Calculated properties

Within rev-vdW-DF2, W(CH3)2(CH) adsorbed on W(110) is found to have a net Bader charge on the adsorbate of -0.95 e, a work function change on adsorption (one adsorbate per 1.14 nm²) of -0.62 eV and a highest harmonic wavenumber of the adsorbate of 3018 cm-1. GeH₄ adsorbed on the amorphous SiO₂ surface carrying 4.1 OH per square nanometre (not dissociated, surface concentration 0.69E14 cm-2) was studied in r2SCAN+rVV10 (remark: one small patch, and a learned potential made the glass; the surface is metastable, as it has a lower form), where its net Bader charge on the adsorbate equals 0.02 e and its vacuum level shift on adsorption equals -0.01 eV. Within rev-vdW-DF2, CH₂CH(CH₂)O on Mo(110) is found to have a net Bader charge on the adsorbate of -1.46 e, a work function change on adsorption (one adsorbate per 1.12 nm²) of -0.58 eV and a highest harmonic wavenumber of the adsorbate of 2984 cm-1. CH₂NH₂ on Cu(111) was studied in rev-vdW-DF2, where its net Bader charge on the adsorbate equals -0.13 e, its work function change on adsorption (one adsorbate per 0.9 nm²) equals -0.93 eV and its highest harmonic wavenumber of the adsorbate equals 3445 cm-1.